Calculated properties

Formula; Case; Method; Remark; Result
amorphous In-Ga mixed oxide with a molar In-to-Ga ratio of 3:1; "O atom (bonded to 3 In; 3.42 Å from the defect) at an O vacancy holding one H (charge +1; as H on metal; the missing O was bonded to 3 In; nearest metals In at 2.2 Å, In at 2.5 Å, In at 2.6 Å, In at 2.8 Å and Ga at 3.0 Å)"; r²SCAN; "such values missed their lab check; a learned potential made the glass"; "C_Q (e²qQ/h) of ¹⁷O 4.63 MHz; EFG tensor asymmetry 0.34"
amorphous Ga-Zn mixed oxide with a molar Ga-to-Zn ratio of 1:1; "O atom (bonded to 2 Ga and 1 Zn; 2.90 Å from the defect) at an O vacancy (charge +2; the missing O was bonded to 2 Ga and 1 Zn; nearest metals Zn at 2.0 Å, Ga at 2.2 Å, Ga at 2.9 Å, Zn at 3.3 Å and Ga at 3.5 Å)"; LAK on r2SCAN geometries; "such values missed their lab check; a learned potential made the glass"; C_Q (e²qQ/h) of ¹⁷O 4.82 MHz
a-In–Ga–Zn–O with cation ratio In:Ga:Zn = 2:3:1; "O atom (bonded to 1 In, 1 Ga and 1 Zn; 2.84 Å from the defect) at an O vacancy with one H 3.4 Å away (charge -1; as H on metal; the missing O was bonded to 2 In, 1 Ga and 1 Zn; the metals nearest to the vacant site are In at 1.5 Å, In at 1.8 Å, In at 2.6 Å, In at 2.8 Å and Ga at 3.4 Å)"; r²SCAN; "such values missed their lab check; a learned potential made the glass; metals trap two of the electrons, and in HSE06 such forms are almost never as stable as charge +1"; "C_Q (e²qQ/h) of ¹⁷O 5.18 MHz; EFG tensor asymmetry 0.47"
a-In–Ga–Zn–O with cation ratio In:Ga:Zn = 10:1:1; O atom (bonded to 3 In at 2.02 to 2.16 Å), pristine, quenched model 7; LAK on r2SCAN geometries; "such values missed their lab check; a learned potential made the glass; the sign means little, as η is near 1"; C_Q (e²qQ/h) of ¹⁷O 4.57 MHz
amorphous In-Zn mixed oxide with a molar In-to-Zn ratio of 2:1; "O atom (bonded to 2 In and 2 Zn; 2.80 Å from the defect) at an O vacancy holding one H (charge -1; as H on metal; the missing O was bonded to 2 In and 2 Zn; nearest metals Zn at 1.8 Å, In at 1.8 Å, Zn at 2.3 Å, In at 2.3 Å and Zn at 3.3 Å)"; r²SCAN; "such values missed their lab check; a learned potential made the glass; the structure isn't a minimum in HSE06; it may ionize in a larger cell; metals trap two of the electrons, and in HSE06 such forms are almost never as stable as charge +1"; "C_Q (e²qQ/h) of ¹⁷O -1.69 MHz; EFG tensor asymmetry 0.83"
a-In–Ga–Zn–O with cation ratio In:Ga:Zn = 2:1:2; O atom (bonded to 1 In, 1 Ga and 2 Zn at 1.90 to 2.12 Å), pristine, quenched model 6; r2SCAN with semicore states; "such values missed their lab check; a learned potential made the glass"; C_Q (e²qQ/h) of ¹⁷O 2.17 MHz
amorphous In-Ga-Zn oxide (In:Ga:Zn = 5:1:3); O atom (bonded to 1 In, 1 Ga and 2 Zn at 1.88 to 2.25 Å), defect-free, quenched sample 6; LAK on r2SCAN geometries; "such values missed their lab check; a learned potential made the glass"; C_Q (e²qQ/h) of ¹⁷O -2.57 MHz
amorphous In-Ga mixed oxide with a molar In-to-Ga ratio of 1:5; "O atom (bonded to 1 In and 2 Ga; 2.84 Å from the defect) at interstitial H (charge -1; as H on metal; nearest metals Ga at 1.5 Å, Ga at 2.6 Å, Ga at 2.7 Å, In at 2.8 Å and Ga at 3.1 Å)"; HSE06 on r2SCAN geometries; "such values missed their lab check; a learned potential made the glass; usually not the lowest form at this charge; includes a lasting rearrangement of the glass"; C_Q (e²qQ/h) of ¹⁷O -5.65 MHz